Calculated properties

Y<sub>4</sub>P<sub>3</sub>N (space group Pm-3m) by PET-OMat-S (machine-learned potential) (remark: doubtful: the cell and its end members may not have kept one structure) => mixing energy relative to YN and YP in the Fm-3m structure 215.6 meV per atom
TaWMo (space group Fmm2), (010) surface, 11.3 Å film by PBE => average DOS within approximately ±0.2 eV of the Fermi level 0.730 states/eV per atom
magnesium zinc cadmium oxide (Mg<sub>2</sub>Zn<sub>3</sub>CdO<sub>6</sub>) (space group Cm) by PBE (remark: doubtful) => reciprocal of the direction-averaged inverse hole effective mass 0.795 m_e
ordered In<sub>1.5</sub>Ga<sub>0.5</sub>O<sub>3</sub> (space group R3) by PBE => formation energy from the elements -1.57 eV/atom
ordered Ge<sub>0.5</sub>Si<sub>2.5</sub>N<sub>4</sub> (space group Pm), O<sub>N</sub> (site 6 of 8), 1/24 substitution by HSE06 (remark: doubtful) => total magnetic moment per cell 0.000 μ_B, maximum local spin moment 0.000 μ_B
HfGeSi<sub>4</sub>N<sub>8</sub> (space group Pm) by LDA (remark: doubtful: it includes the strain energy of another functional's geometry) => formation energy from the elements -1.18 eV/atom
SnGe<sub>7</sub>Si<sub>4</sub> (space group P3m1), neutral Ge<sub>Si</sub> (site 1 of 4), vs. pure elements, 36 atoms/cell by LDA (remark: doubtful: it includes the strain energy of another functional's geometry) => defect formation enthalpy ΔH<sub>f</sub> -0.12 eV
barium aluminum silicide (BaAlSi) (space group P-6m2) by PBEsol => average DOS within approximately ±0.2 eV of the Fermi level 0.569 states/eV per atom, mean Fermi speed 4.282 10⁵ m/s